DFT results

orthorhombic perovskite barium metatitanate, H replacing O (H_O) (next to 2 Ti), dopant: H, 16.7%; GGA-PBEsol; cell parameter a 4.069 angstrom; lattice parameter b 5.611 angstrom; length of lattice vector c 5.611 angstrom; mean distance between the dopant and its 2 nearest neighbours 2.163 angstrom; volumetric strain based on volume per atom 0.182 %